DFT results

| crystal | space group | case | method | E_surf [J m⁻²] |
|---|---|---|---|---|
| Pd3Fe(100) slab | No. 139 | 7.7 Å thick | DFT-r2SCAN | 1.82 |
| WRbCl6(11-20) slab | No. 166 | 14.2 Å thick | PET-MAD-S 1.6 (machine-learned potential) | 0.05 |